Computed values

Formula & Symmetry & Theory & Result \\
\hline
CaTiP₂O₈ & C2/c & DFT-r2SCAN & high-frequency dielectric constant 3.44; ε_ion 9.77; n 1.85; birefringence Δn 0.113; reflectivity below the band gap 0.090; electronic polarizability α_e 15.6 Å³ per formula unit \\
CsAgN₂O₆ & C2/m & DFT-HSE06 & high-frequency dielectric constant 2.49; n 1.58; birefringence Δn 0.117; reflectivity below the band gap 0.050; electronic polarizability α_e 12.5 Å³ per formula unit \\
RbCdCO₃F & P6̄c2 & DFT-HSE06 & high-frequency dielectric constant 2.47; n 1.57; birefringence Δn 0.118; reflectivity below the band gap 0.049; electronic polarizability α_e 8.41 Å³ per formula unit \\
Zn₃CaO₄ & Cm & DFT-HSE06 & high-frequency dielectric constant 3.59; n 1.90; birefringence Δn 0.025; reflectivity below the band gap 0.096; electronic polarizability α_e 11.6 Å³ per formula unit \\
AlY₂F₉ & P3̄m1 & DFT-HSE06 & high-frequency dielectric constant 1.85; n 1.36; birefringence Δn 0.004; reflectivity below the band gap 0.023; electronic polarizability α_e 10.9 Å³ per formula unit \\
KBiP2Se6 & P21 & DFT-HSE06 & high-frequency dielectric constant 7.08; n 2.66; birefringence Δn 0.229; reflectivity below the band gap 0.206; electronic polarizability α_e 43.2 Å³ per formula unit \\
Ag₂SiTe₃ & Cmc2₁ & r²SCAN and r²SCAN+rVV10 & high-frequency dielectric constant 10.2; ε_ion 1.78; n 3.19; birefringence Δn 0.260; reflectivity below the band gap 0.273; electronic polarizability α_e 32.3 Å³ per formula unit \\
Rb3Mn2Cl7 & I4/mmm & r²SCAN+U+rVV10 and HSE06 & high-frequency dielectric constant 2.79; ε_ion 4.95; n 1.67; birefringence Δn 0.022; reflectivity below the band gap 0.063; electronic polarizability α_e 29.4 Å³ per formula unit \\
Zn₄P₆N₁₂Se & I4̄3m & DFT-r2SCAN & high-frequency dielectric constant 4.30; ε_ion 3.88; n 2.07; birefringence Δn 0.000; reflectivity below the band gap 0.122; electronic polarizability α_e 34.8 Å³ per formula unit \\
SrMnSe₂O₈ & R3̄ & r²SCAN+U and HSE06 & high-frequency dielectric constant 3.03; ε_ion 9.00; n 1.74; birefringence Δn 0.037; reflectivity below the band gap 0.073; electronic polarizability α_e 15.3 Å³ per formula unit \\
MnV₃P₄O₁₆ & Pm & PBEsol+U & high-frequency dielectric constant 5.73; n 2.39; birefringence Δn 0.323; reflectivity below the band gap 0.169; electronic polarizability α_e 40.7 Å³ per formula unit; maximum polar LO phonon wavenumber 1218 cm⁻¹ \\
YNbO₄ (yttrium niobate) & P2/c & DFT-HSE06 & high-frequency dielectric constant 4.30; n 2.07; birefringence Δn 0.077; reflectivity below the band gap 0.122; electronic polarizability α_e 9.17 Å³ per formula unit \\
LiSnN₃H₆ & P2₁/c & r²SCAN and r²SCAN+rVV10 & high-frequency dielectric constant 3.32; ε_ion 1.49; n 1.82; birefringence Δn 0.030; reflectivity below the band gap 0.085; electronic polarizability α_e 12.0 Å³ per formula unit \\
Ti₂CaBaN₄ & P4mm & DFT-r2SCAN & high-frequency dielectric constant 7.64; ε_ion 44.2; n 2.76; birefringence Δn 0.195; reflectivity below the band gap 0.220; electronic polarizability α_e 19.4 Å³ per formula unit \\
Al₂SrBa₂P₄ & C2/m & r²SCAN and r²SCAN+rVV10 & high-frequency dielectric constant 7.92; ε_ion 8.05; n 2.81; birefringence Δn 0.191; reflectivity below the band gap 0.226; electronic polarizability α_e 38.9 Å³ per formula unit \\
β-bismuth tetratitanate & - & DFT-HSE06 & high-frequency dielectric constant 5.62; n 2.37; birefringence Δn 0.168; reflectivity below the band gap 0.165; electronic polarizability α_e 30.0 Å³ per formula unit \\
PbMo2O5(SeO3)2 & P-1 & DFT-HSE06 & high-frequency dielectric constant 4.05; n 2.01; birefringence Δn 0.327; reflectivity below the band gap 0.113; electronic polarizability α_e 28.0 Å³ per formula unit \\
MnNaGe₂O₆ & C2/c & DFT-HSE06 & high-frequency dielectric constant 3.54; n 1.88; birefringence Δn 0.132; reflectivity below the band gap 0.093; electronic polarizability α_e 12.7 Å³ per formula unit \\
InOCl (indium oxychloride) & Pmmn & DFT-HSE06 & high-frequency dielectric constant 3.34; n 1.83; birefringence Δn 0.126; reflectivity below the band gap 0.086; electronic polarizability α_e 6.07 Å³ per formula unit \\
YKS₂ & R3̄m & DFT-HSE06 & high-frequency dielectric constant 4.31; n 2.08; birefringence Δn 0.220; reflectivity below the band gap 0.122; electronic polarizability α_e 12.8 Å³ per formula unit \\
Ir₂SrO₆ & P3̄1m & r²SCAN and PBEsol+U & high-frequency dielectric constant 17.8; ε_ion 4.75; n 4.22; birefringence Δn 2.446; reflectivity below the band gap 0.380; electronic polarizability α_e 25.6 Å³ per formula unit \\
La₂BaS₄ & Pnma & r²SCAN and r²SCAN+rVV10 & high-frequency dielectric constant 5.66; ε_ion 10.1; n 2.38; birefringence Δn 0.015; reflectivity below the band gap 0.167; electronic polarizability α_e 28.2 Å³ per formula unit \\
Ba₄As₂O & I4mm & r²SCAN and r²SCAN+rVV10 & high-frequency dielectric constant 7.64; ε_ion 27.7; n 2.76; birefringence Δn 0.056; reflectivity below the band gap 0.220; electronic polarizability α_e 37.4 Å³ per formula unit \\
SnHfO₃ & R3̄ & r²SCAN and r²SCAN+rVV10 & high-frequency dielectric constant 4.44; ε_ion 9.64; n 2.11; birefringence Δn 0.154; reflectivity below the band gap 0.127; electronic polarizability α_e 10.8 Å³ per formula unit \\